Formula, Symmetry, System, Theory, Result
Sc2YAlN4, Cm, -, HSE06 hybrid DFT, formation enthalpy -1.71 eV atom⁻¹
hexagonal Co3Cu, P-6m2, +1.6% (0001) biaxial strain, DFT (PBEsol), perpendicular strain ε⊥ along the (0001) normal -1.022 %